Q: What does transition-state theory on PBEsol with r2SCAN+rVV10's prefactor give for an isolated Au adatom on Cu(110) under 3% biaxial tensile strain (remark: not checked against measurements)?
A: The surface-diffusion hop rate per path, second-lowest-barrier direction, 25 °C is 6.9e-09 s⁻¹, the surface-diffusion hop rate per path, second-lowest-barrier direction, 100 °C is 8.9e-05 s⁻¹, the surface-diffusion hop rate per path, second-lowest-barrier direction, 250 °C is 4.3 s⁻¹ and the surface-diffusion hop rate per path, second-lowest-barrier direction, 400 °C is 1700 s⁻¹.

Task: estimate the transition-state theory on PBEsol with r2SCAN+rVV10's prefactor result for one adsorbed Zn atom on the bare (110) surface of GaAs (remark: the same calculation in r2SCAN+rVV10 missed its lab check on barriers).
Answer: surface-diffusion hop rate per path, second-lowest-barrier direction, 25 °C 0.90 s⁻¹, surface-diffusion hop rate per path, second-lowest-barrier direction, 100 °C 460 s⁻¹, surface-diffusion hop rate per path, second-lowest-barrier direction, 250 °C 560000 s⁻¹ and surface-diffusion hop rate per path, second-lowest-barrier direction, 400 °C 2.9e+07 s⁻¹